First-principles data

r2SCAN+rVV10 run on Ba1 H6 N2 Se2 [#2] finished: 4p orbital population per Se atom (occupied states) = 4.7, occupied Se 4p band centre relative to the VBM = -1.94 eV